Calculated properties

Mg3Ca3Sr (Cmmm, #65) by r²SCAN → plasma frequency 3.87 eV, rms Fermi velocity 5.21 ×10⁵ m/s, resistivity times mean free path 18.1 ×10⁻¹⁶ Ω m², lowest plasma frequency 3.75 eV, highest plasma frequency 3.93 eV, resistivity times mean free path along best axis 16.7 ×10⁻¹⁶ Ω m²
La3Mg2Sn4 (C2/m) by r²SCAN → plasma frequency 2.27 eV, rms Fermi velocity 3.62 ×10⁵ m/s, resistivity times mean free path 38.5 ×10⁻¹⁶ Ω m², lowest plasma frequency 1.65 eV, highest plasma frequency 2.83 eV, resistivity times mean free path along best axis 25.6 ×10⁻¹⁶ Ω m²
Ca2Pd4Sb3As (P-4m2) by r²SCAN → plasma frequency 4.17 eV, rms Fermi velocity 6.19 ×10⁵ m/s, resistivity times mean free path 18.8 ×10⁻¹⁶ Ω m², lowest plasma frequency 3.50 eV, highest plasma frequency 4.47 eV, resistivity times mean free path along best axis 16.1 ×10⁻¹⁶ Ω m²
CuIrLa2 (Amm2, #38) by r²SCAN → plasma frequency 4.58 eV, rms Fermi velocity 4.85 ×10⁵ m/s, resistivity times mean free path 12.0 ×10⁻¹⁶ Ω m², lowest plasma frequency 3.89 eV, highest plasma frequency 5.23 eV, resistivity times mean free path along best axis 9.17 ×10⁻¹⁶ Ω m²
VNi4Al3 (P4/mmm) by r²SCAN → plasma frequency 3.54 eV, rms Fermi velocity 3.33 ×10⁵ m/s, resistivity times mean free path 14.0 ×10⁻¹⁶ Ω m², lowest plasma frequency 3.54 eV, highest plasma frequency 3.55 eV, resistivity times mean free path along best axis 13.6 ×10⁻¹⁶ Ω m²
PdRh2YB (P4/mmm, #123) by r²SCAN → plasma frequency 1.90 eV, rms Fermi velocity 6.48 ×10⁵ m/s, resistivity times mean free path 93.1 ×10⁻¹⁶ Ω m², lowest plasma frequency 1.57 eV, highest plasma frequency 2.05 eV, resistivity times mean free path along best axis 81.0 ×10⁻¹⁶ Ω m²
ZnPt9Fe2 (P4/mmm, #123) by r²SCAN → plasma frequency 4.02 eV, rms Fermi velocity 3.49 ×10⁵ m/s, resistivity times mean free path 11.5 ×10⁻¹⁶ Ω m², lowest plasma frequency 3.72 eV, highest plasma frequency 4.17 eV, resistivity times mean free path along best axis 10.4 ×10⁻¹⁶ Ω m²
Al3Au4CuLa2 (P-4m2, #115) by r²SCAN → plasma frequency 4.19 eV, rms Fermi velocity 5.63 ×10⁵ m/s, resistivity times mean free path 16.7 ×10⁻¹⁶ Ω m², lowest plasma frequency 2.92 eV, highest plasma frequency 4.70 eV, resistivity times mean free path along best axis 13.4 ×10⁻¹⁶ Ω m²
AuPdCa2 (Fm-3m, #225) by r²SCAN → plasma frequency 5.62 eV, rms Fermi velocity 7.15 ×10⁵ m/s, resistivity times mean free path 12.8 ×10⁻¹⁶ Ω m²
AlFeCrV (F-43m, #216) by r²SCAN → plasma frequency 2.72 eV, rms Fermi velocity 2.10 ×10⁵ m/s, resistivity times mean free path 16.1 ×10⁻¹⁶ Ω m², spin polarisation of current -100 %
Mn9NbTa2 (P1, #1) by r²SCAN → plasma frequency 1.60 eV, rms Fermi velocity 1.34 ×10⁵ m/s, resistivity times mean free path 28.1 ×10⁻¹⁶ Ω m², lowest plasma frequency 1.55 eV, highest plasma frequency 1.67 eV, resistivity times mean free path along best axis 26.4 ×10⁻¹⁶ Ω m²
Au14GeSb (Amm2, #38) by r²SCAN → plasma frequency 5.68 eV, rms Fermi velocity 8.97 ×10⁵ m/s, resistivity times mean free path 14.6 ×10⁻¹⁶ Ω m², lowest plasma frequency 5.39 eV, highest plasma frequency 5.89 eV, resistivity times mean free path along best axis 13.8 ×10⁻¹⁶ Ω m²
PtIrMoNb (Pmmm, #47) by r²SCAN → plasma frequency 6.45 eV, rms Fermi velocity 7.25 ×10⁵ m/s, resistivity times mean free path 9.03 ×10⁻¹⁶ Ω m², lowest plasma frequency 6.40 eV, highest plasma frequency 6.48 eV, resistivity times mean free path along best axis 8.86 ×10⁻¹⁶ Ω m²
ZrHf2Sb (Cmcm, #63) by r²SCAN → plasma frequency 3.61 eV, rms Fermi velocity 3.83 ×10⁵ m/s, resistivity times mean free path 15.2 ×10⁻¹⁶ Ω m², lowest plasma frequency 2.44 eV, highest plasma frequency 4.28 eV, resistivity times mean free path along best axis 11.1 ×10⁻¹⁶ Ω m²
RuCoZr2 (Fm-3m, #225) by r²SCAN → plasma frequency 4.21 eV, rms Fermi velocity 5.14 ×10⁵ m/s, resistivity times mean free path 14.9 ×10⁻¹⁶ Ω m², spin polarisation of current 51 %
ordered CaMg0.25Zn0.75 (R-3m, #166) by r²SCAN → plasma frequency 5.27 eV, rms Fermi velocity 6.56 ×10⁵ m/s, resistivity times mean free path 12.4 ×10⁻¹⁶ Ω m², lowest plasma frequency 5.15 eV, highest plasma frequency 5.33 eV, resistivity times mean free path along best axis 12.2 ×10⁻¹⁶ Ω m²